Calculated properties

Q: What does PW91 give for Mn2SbBi [P-6m2]?
A: The total magnetic moment per atom is 1.70 Bohr magnetons per atom.

Q: What does DFT-PBEsol give for the (111) surface of L12 Fe3Pt [Pm-3m] (4.2 Å film)?
A: The total magnetic moment per atom is 2.22 Bohr magnetons per atom.

Q: What does DFT (LDA) give for the (110) surface of Fe$_{3}$CoB$_{2}$ [Fmm2] (thickness t = 3.5 Å)?
A: The total magnetic moment per atom is 1.15 Bohr magnetons per atom.

Task: estimate the DFT (LDA) result for the (100) surface of rutile VO$_{2}$ [P4$_{2}$/mnm] (thickness t = 4.6 Å).
Answer: total magnetic moment per atom 0.33 Bohr magnetons per atom

Q: What does DFT-PBE give for MnCoS$_{2}$ [R$\bar{3}$m]?
A: The total magnetic moment per atom is 1.43 Bohr magnetons per atom.

Task: estimate the DFT (r2SCAN) result for CoNiIn2 [P4/mmm].
Answer: total magnetic moment per atom 0.28 Bohr magnetons per atom

Q: What does DFT-PBE give for MoFe [Cmme]?
A: The total magnetic moment per atom is 1.10 Bohr magnetons per atom.

Task: estimate the DFT-PBEsol result for the (100) surface of NaMnP [P4/nmm] (9.3 Å film).
Answer: total magnetic moment per atom 0.61 Bohr magnetons per atom

Q: What does DFT-PBE give for the (100) surface of FeCoNi [Imm2] (thickness t = 6.2 Å)?
A: The total magnetic moment per atom is 1.74 Bohr magnetons per atom.

Q: What does DFT (r2SCAN) give for the (001) surface of Ti2CrN3 [Immm] (17.5 Å film)?
A: The total magnetic moment per atom is 0.38 Bohr magnetons per atom.

Task: estimate the DFT (LDA) result for Co [Fm$\bar{3}$m].
Answer: total magnetic moment per atom 1.57 Bohr magnetons per atom
When it is measured, the saturation moment per atom is 1.7 μB (fcc, approximate value).

Task: estimate the vdW-DF-C09 result for the (100) surface of triclinic CuV$_{2}$O$_{6}$ (thickness t = 6.7 Å) (remark: doubtful).
Answer: total magnetic moment per atom 0.06 Bohr magnetons per atom

Task: estimate the RPBE result for the (001) surface of VCr$_{2}$O$_{6}$ [P4$_{2}$/mnm] (thickness t = 4.3 Å).
Answer: total magnetic moment per atom 0.56 Bohr magnetons per atom

Task: estimate the DFT (LDA) result for the (10$\bar{1}$0) surface of NiAs-type CrTe [P6$_{3}$/mmc] (thickness t = 7.0 Å).
Answer: total magnetic moment per atom 1.95 Bohr magnetons per atom

Task: estimate the DFT-PBE result for Cr$_{3}$MoFeCoB$_{4}$ [Pm].
Answer: total magnetic moment per atom 0.23 Bohr magnetons per atom

Task: estimate the RPBE result for the (111) surface of Cu3Au-type Pt$_{3}$Mn (thickness t = 4.5 Å).
Answer: total magnetic moment per atom 1.23 Bohr magnetons per atom

Task: estimate the DFT (LDA) result for the (110) surface of CsCl-type FeRh (thickness t = 8.4 Å).
Answer: total magnetic moment per atom 2.05 Bohr magnetons per atom

Q: What does HSE03 give for NiBr$_{2}$ [R$\bar{3}$m]?
A: The total magnetic moment per atom is 0.67 Bohr magnetons per atom.

Q: What does DFT-PBEsol give for the (11$\bar{2}$0) surface of NiFe [P$\bar{6}$m2] (thickness t = 7.4 Å)?
A: The total magnetic moment per atom is 1.70 Bohr magnetons per atom.

Task: estimate the DFT-PBEsol result for the (100) surface of CeFeSi [P4/nmm] (thickness t = 4.0 Å).
Answer: total magnetic moment per atom 0.00 Bohr magnetons per atom

Task: estimate the DFT-PBE result for CoAg [P$\bar{6}$m2].
Answer: total magnetic moment per atom 0.89 Bohr magnetons per atom

Task: estimate the DFT-PBEsol result for Cr$_{2}$MnO$_{4}$ [Fd$\bar{3}$m] (remark: not the ground state).
Answer: total magnetic moment per atom 1.57 Bohr magnetons per atom
Measurements on it find a saturation moment per atom of 0.166 μB (spinel).

Q: What does DFT-PBEsol give for the (10$\bar{1}$0) surface of RhCo [R$\bar{3}$m] (thickness t = 6.1 Å)?
A: The total magnetic moment per atom is 1.29 Bohr magnetons per atom.

Q: What does vdW-DF2 give for Cu$_{3}$RhCo$_{2}$Al$_{6}$ [Cmmm] (remark: doubtful)?
A: The total magnetic moment per atom is 0.08 Bohr magnetons per atom.

Task: estimate the DFT-PBE result for the (001) surface of FeCo$_{4}$ [Immm] (thickness t = 18.9 Å).
Answer: total magnetic moment per atom 1.85 Bohr magnetons per atom

Q: What does DFT-PBE give for NbMnB2 [Amm2]?
A: The total magnetic moment per atom is 0.46 Bohr magnetons per atom.

Task: estimate the hybrid DFT (HSE06) result for CdAlCrS$_{4}$ [Imma].
Answer: total magnetic moment per atom 0.43 Bohr magnetons per atom

Task: estimate the DFT (LDA) result for HfMn3Fe3Ge6 [P2].
Answer: total magnetic moment per atom 0.67 Bohr magnetons per atom

Q: What does MS2 give for OsFe2NiB4 [Pm]?
A: The total magnetic moment per atom is 0.36 Bohr magnetons per atom.

Task: estimate the revPBE result for the (111) surface of L12 Fe$_{3}$Pd [Pm$\bar{3}$m] (thickness t = 6.5 Å).
Answer: total magnetic moment per atom 2.23 Bohr magnetons per atom

Task: estimate the DFT (LDA) result for the (0001) surface of CoNi2 [P-3m1] (12.0 Å film).
Answer: total magnetic moment per atom 1.02 Bohr magnetons per atom

Q: What does DFT-PBEsol give for the (100) surface of Ti$_{3}$Cr$_{2}$N$_{5}$ [C2/m] (thickness t = 16.7 Å)?
A: The total magnetic moment per atom is 0.24 Bohr magnetons per atom.